zincblende InP in F-43m, (110) plane strained biaxially by -2%
functional: PBEsol
calculated electronic band gap: 0.58 eV
measured: unstrained InP (F-43m): band gap = 1.35 eV (300 K)